Q: What does rev-vdW-DF2+U give for the (100) surface of BeZnS2 (space group Pmn21) (10.8 Å film) (remark: doubtful: it includes the strain energy of another functional's geometry)?
A: The surface energy is 0.70 J/m².

Q: What does AM05 give for the (110) surface of Ni3AuZn2 (space group P4/mmm) (7.9 Å film) (remark: doubtful: it includes the strain energy of another functional's geometry)?
A: The surface energy is 2.12 J/m².

Task: estimate the rMS-RPBEl result for a GaIn3N5Sc(11-20) slab (space group R3m) (6.9 Å film) (remark: doubtful: it includes the strain energy of another functional's geometry).
Answer: surface energy 1.22 J/m²

Q: What does LDA give for an Ir8Ni(110) slab (space group I4/mmm) (11.4 Å film) (remark: doubtful: it includes the strain energy of another functional's geometry)?
A: The surface energy is 3.44 J/m².

Q: What does PET-OMAD-S (machine-learned potential) give for the (001) surface of Ba2GaSe (space group Cmcm) (9.1 Å film)?
A: The surface energy is 0.52 J/m².

Q: What does optB88-vdW give for an AgAuSb(110) slab (space group F-43m) (4.5 Å film) (remark: doubtful: it includes the strain energy of another functional's geometry)?
A: The surface energy is 0.73 J/m².

Q: What does SCAN+rVV10 give for the (100) surface of SbAlTe3 (space group P-1) (8.1 Å film) (remark: doubtful: it includes the strain energy of another functional's geometry)?
A: The surface energy is 0.17 J/m².

Task: estimate the PBEsol result for an AlCNSi(11-20) slab (space group P3m1) (6.2 Å film).
Answer: surface energy 2.56 J/m²

Task: estimate the PET-OMat-S (machine-learned potential) result for a Fe4Sn2U(100) slab (space group P4_2/mnm) (3.5 Å film).
Answer: surface energy 1.10 J/m²

Q: What does r²SCAN+SOC give for a CN2NbTi2(110) slab (space group I4mm) (6.4 Å film)?
A: The surface energy is 1.56 J/m².

Task: estimate the PET-MAD-S 1.6 (machine-learned potential) result for an AlCuW(0001) slab (space group P3_112) (6.4 Å film).
Answer: surface energy 1.77 J/m²

Q: What does WC give for the (11-20) surface of SrCu2Se2 (space group P-3m1) (8.2 Å film) (remark: doubtful: it includes the strain energy of another functional's geometry)?
A: The surface energy is 0.43 J/m².